Simulation summary

DFT-PBEsol run on Cu3ZnTe4 (P-43m), neutral O interstitial, 32-atom cell finished: DOS near E_F (about ±0.4 eV) = 0.501 states/eV per atom
PET-MAD-S 1.6 (machine-learned potential) run on Ti3Ga (Pm-3n, No. 223), V_Ga×, 32-atom simulation cell, Ga-rich chemical potentials finished: defect formation energy = 3.59 eV